{"formula": "rutile stannic oxide", "sg": "P4_2/mnm, no. 136", "case": "Zn_{Sn}, charge 0, spin 1, about C2v symmetry, nucleus: O with 2 Sn at 2.03 Å and 1 Zn at 2.08 Å, 2.92 Å from the atom with the most spin, mean of 2 alike", "xc": "r2SCAN on HSE06 geometries", "remark": "a lower, rearranged state exists", "¹⁷O NQCC [MHz]": 5.46, "spin-up minus spin-down electron count in the atom's Voronoi cell [electrons]": 0.056}
{"formula": "HfO2", "sg": "Pca21", "case": "La on Hf's site next to Mg on Hf's site, charge 0, spin 1/2, about C1 symmetry, nucleus: O with 3 Hf at 2.05 to 2.24 Å, 2.48 Å from the atom with the most spin", "xc": "r2SCAN on HSE06 geometries", "remark": "the electron may be partly the host's own", "¹⁷O NQCC [MHz]": 2.09, "spin-up minus spin-down electron count in the atom's Voronoi cell [electrons]": 0.139}
{"formula": "monoclinic ZrO2", "sg": "P21/c", "case": "Ir on Zr's site, charge -2, spin 1/2, about C1 symmetry, nucleus: O with 1 Ir at 1.93 Å and 2 Zr at 2.03 to 2.14 Å, 1.93 Å from the atom with the most spin", "xc": "r2SCAN on HSE06 geometries", "remark": "this charge is never the stable one", "¹⁷O NQCC [MHz]": -3.21, "spin-up minus spin-down electron count in the atom's Voronoi cell [electrons]": 0.105}
{"formula": "alpha-aluminum oxide", "case": "(Ga_{Al} + Y_{Al}) complex, charge -1, spin 1/2, about C1 symmetry, nucleus: O with 2 Al at 1.70 to 1.78 Å and 1 Y at 2.03 Å, 2.39 Å from the atom with the most spin", "xc": "r2SCAN on HSE06 geometries", "remark": "this charge is never the stable one", "¹⁷O NQCC [MHz]": -2.52, "spin-up minus spin-down electron count in the atom's Voronoi cell [electrons]": 0.096}
{"formula": "ordered Hf0.5Zr0.5O2", "sg": "Pc, no. 7", "case": "(N_{O} + Sc_{Hf}) complex, polar orthorhombic phase, Hf and Zr in alternate (001) planes, charge +1, spin 1/2, on the O site with 2 Hf and 1 Zr at a mean 2.11 Å, about C1 symmetry, nucleus: O with 1 N at 1.39 Å, 1 Hf at 2.20 Å, 1 Sc at 2.27 Å and 1 Zr at 2.44 Å, 1.39 Å from the atom with the most spin", "xc": "r2SCAN on HSE06 geometries", "¹⁷O NQCC [MHz]": -11.2, "spin-up minus spin-down electron count in the atom's Voronoi cell [electrons]": 0.129}
{"formula": "cubic yttria", "sg": "Ia-3, no. 206", "case": "Zn_{Y}, charge +2, spin 3/2, on the Y site with 6 O at a mean 2.28 Å, about C3 symmetry, nucleus: O with 4 Y at 2.24 to 2.35 Å, 2.73 Å from the atom with the most spin, mean of 3 alike", "xc": "r2SCAN on HSE06 geometries", "remark": "a lower, rearranged state exists; the ground state is unsure", "¹⁷O NQCC [MHz]": -2.16, "spin-up minus spin-down electron count in the atom's Voronoi cell [electrons]": 0.107}
{"formula": "wurtzite ZnO", "sg": "P63mc", "case": "Ag on Zn's site next to Mg on Zn's site, charge +1, spin 1, about C1 symmetry, nucleus: O with 3 Zn at 2.02 to 2.03 Å and 1 Ag at 2.13 Å, 2.13 Å from the atom with the most spin, mean of 2 alike", "xc": "r2SCAN on HSE06 geometries", "¹⁷O NQCC [MHz]": -4.72, "spin-up minus spin-down electron count in the atom's Voronoi cell [electrons]": 0.304}
{"formula": "rutile germania", "sg": "P4_2/mnm, no. 136", "case": "(Al_{Ge} + Ga_{Ge}) complex, charge -1, spin 1/2, about Cs symmetry, nucleus: O with 3 Ge at 1.89 to 1.90 Å, 2.64 Å from the atom with the most spin, mean of 2 alike", "xc": "r2SCAN on HSE06 geometries", "¹⁷O NQCC [MHz]": 7.31, "spin-up minus spin-down electron count in the atom's Voronoi cell [electrons]": 0.030}